First-principles data

Q: What does HSE06 give for CsNa(ClO3)2 (C2/c)?
A: The theoretical band gap is 7.01 eV.

Task: estimate the r²SCAN+rVV10 result for AsSbTe$_{2}$Y$_{4}$ (#10).
Answer: absorption of a small sphere in water (400 to 700 nm) 11 μm²/μm³ and absorption of a small sphere in water (700 to 1350 nm) 17 μm²/μm³

Task: estimate the r²SCAN result for H$_{6}$Mg$_{3}$Pt (#36).
Answer: volume 9.6 Å³ per atom

Task: estimate the r²SCAN result for Sc2Zr (Cmcm).
Answer: colour CIELAB (L*) 80, colour CIELAB (a*) 2, colour CIELAB (b*) -1 and colour CIELAB (C*) 2